r2SCAN meta-GGA run on Cu3AsS4 (No. 215) finished: real part of the relative permittivity at 633 nm = 6.8, imaginary part of the dielectric function at 633 nm = 6.9
r2SCAN meta-GGA run on Pd6CuSe2 (No. 69) finished: real part of the relative permittivity at 633 nm = -5.5, imaginary part of the dielectric function at 633 nm = 20
r²SCAN+rVV10 run on La2YTe3 (No. 71) finished: real part of the relative permittivity at 633 nm = -0.58, imaginary part of the dielectric function at 633 nm = 3.9
r2SCAN meta-GGA run on La2Cu3ZnAl4 (No. 115) finished: real part of the relative permittivity at 633 nm = 1.3, imaginary part of the dielectric function at 633 nm = 15
r2SCAN meta-GGA run on YFe6Sn6 (No. 191) finished: real part of the relative permittivity at 633 nm = 5.7, imaginary part of the dielectric function at 633 nm = 23
r2SCAN meta-GGA run on LaAu3Zn2 (No. 63) finished: real part of the relative permittivity at 633 nm = -5.9, imaginary part of the dielectric function at 633 nm = 18
r2SCAN meta-GGA run on MnFe2PtN (No. 123) finished: real part of the relative permittivity at 633 nm = 6.9, imaginary part of the dielectric function at 633 nm = 16
r2SCAN meta-GGA run on RhPd2Pt6 (C2/m) finished: real part of the relative permittivity at 633 nm = -26, imaginary part of the dielectric function at 633 nm = 17
r2SCAN meta-GGA run on Nb2Cr3Ir (No. 194) finished: real part of the relative permittivity at 633 nm = 1.9, imaginary part of the dielectric function at 633 nm = 32
r2SCAN meta-GGA run on WMoB2 (I-4m2) finished: real part of the relative permittivity at 633 nm = -2.6, imaginary part of the dielectric function at 633 nm = 31
r²SCAN+rVV10 run on BaPtAuSb2 (No. 11) finished: real part of the relative permittivity at 633 nm = 0.97, imaginary part of the dielectric function at 633 nm = 11
r2SCAN meta-GGA run on Ca8IrGa2 (No. 12) finished: real part of the relative permittivity at 633 nm = -4.3, imaginary part of the dielectric function at 633 nm = 16
r2SCAN meta-GGA run on La3AgAl3Ge2 (No. 189) finished: real part of the relative permittivity at 633 nm = 2.0, imaginary part of the dielectric function at 633 nm = 25
r²SCAN+rVV10 run on NaZr2AsTe2 (R-3m) finished: real part of the relative permittivity at 633 nm = 10, imaginary part of the dielectric function at 633 nm = 8.6
r2SCAN meta-GGA run on CaLaNi8C2 (P6/mmm) finished: real part of the relative permittivity at 633 nm = 0.87, imaginary part of the dielectric function at 633 nm = 23
r2SCAN meta-GGA run on TaNbIn (No. 107) finished: real part of the relative permittivity at 633 nm = 5.1, imaginary part of the dielectric function at 633 nm = 19
r2SCAN meta-GGA run on Au5Zn6 (No. 71) finished: real part of the relative permittivity at 633 nm = -17, imaginary part of the dielectric function at 633 nm = 12
r2SCAN meta-GGA run on Sc2MgPd4Al (P4/mmm) finished: real part of the relative permittivity at 633 nm = -3.2, imaginary part of the dielectric function at 633 nm = 6.4
r2SCAN meta-GGA run on Sr3Ag4Ga2 (No. 12) finished: real part of the relative permittivity at 633 nm = -8.4, imaginary part of the dielectric function at 633 nm = 14
r2SCAN meta-GGA run on La2CuPN (P21/m) finished: real part of the relative permittivity at 633 nm = 5.4, imaginary part of the dielectric function at 633 nm = 7.6
r2SCAN meta-GGA run on NbPd6Cu5 (Cmmm) finished: real part of the relative permittivity at 633 nm = -4.2, imaginary part of the dielectric function at 633 nm = 35
r2SCAN meta-GGA run on K3Hg11 (Immm) finished: real part of the relative permittivity at 633 nm = 1.6, imaginary part of the dielectric function at 633 nm = 15
r2SCAN meta-GGA run on Au2GaGe (R3m) finished: real part of the relative permittivity at 633 nm = -31, imaginary part of the dielectric function at 633 nm = 20
r²SCAN+rVV10 run on Ca2InSbAs (P21/m) finished: real part of the relative permittivity at 633 nm = 2.6, imaginary part of the dielectric function at 633 nm = 7.2